First-principles data

GGA-PBEsol gives SiSe2 in C2 (+2% biaxial strain in the (001) plane, other dimensions held) an effective mass of electrons of 0.48 m_0.
GLLB-SC predicts that TeMoO6 in P4/mbm (remark: doubtful) has an effective mass of electrons of 0.32 m_0.
PET-OMat-S (machine-learned potential) predicts that intermetallic Y$_2$AgGa in P4/mmm has an isotropic shear modulus μ (Hill approximation) of 24.07 GPa, a Young's modulus (Voigt–Reuss–Hill average) of 64.08 GPa, an elastic stiffness c11 of 75.42 GPa, an elastic stiffness c12 of 56.44 GPa, an elastic stiffness c13 of 56.18 GPa and an elastic stiffness c33 of 82.22 GPa.
revTPSS predicts that intermetallic Cu$_5$AuSn$_2$ in Amm2 has a DOS within ~0.2 eV of E$_F$ of 0.257 states/eV per atom.
GGA-PBEsol predicts that ZrGe3O8 in C222 (-1% biaxial strain in the (100) plane) has a volume per atom of 11.3 Å^3/atom.
SevenNet-0 (machine-learned potential) predicts that LuGa$_3$O$_6$ (lutetium gallium oxide) in Cm has a bulk modulus B$_0$ of 140 GPa.
PBE+D3(BJ) predicts that CaAgAs in P-62m has a lowest q = 0 optical phonon frequency ν$_{opt}$ (minus sign if imaginary) of 80.48 1/cm.
GGA-PBEsol gives LaCd4 in I4/mmm a volume per atom of 24.5 Å^3/atom.
GGA-PBEsol gives BC8 Ge (at p = 1 GPa) a calculated VBM–CBM gap of 0.00 eV.
GGA-PBE predicts that AgInMo$_2$O$_8$ (silver indium molybdenum oxide) in I$\bar{4}$ has an effective mass of electrons of 0.98 m_0.
MACE-MPA-0 (machine-learned potential) gives CdHgZn2S4 in P3m1 (at 2 GPa) a volume per atom of 22.6 Å^3/atom.
SevenNet-l3i5 (machine-learned potential) gives ordered In$_{0.8}$Al$_{0.2}$N in R3m a volume per atom of 15.0 Å^3/atom.